Calculated properties

CsGaSe2 in C2/c by r2SCAN50 -> calculated minimum direct band gap 5.990 eV
Sn4S5 in #87, +2.4% biaxial strain in the (110) plane by HSE (remark: doubtful: the cells may differ in a second way, such as a distortion that only some of them made, so their differences needn't come from the stated change) -> electronic density of states near the Fermi level (within about 0.2 eV) 0.094 states/eV per atom, strain-induced change in total energy -4.177 meV atom⁻¹, avg. in-plane stress (+ = tension) 0.806 GPa
TiTaInC in P63mc by PET-OMat-S (machine-learned potential) -> cell volume per atom 15.5 Å³ per atom
BaSrBi2O2Se3 in #8 by HSE -> highest phonon frequency at q = 0 for the cell used in the calculation 559.5 cm⁻¹, mixing energy relative to Sr2Bi2O2Se3 and Ba2Bi2O2Se3 in the C2/m structure 4.046 meV atom⁻¹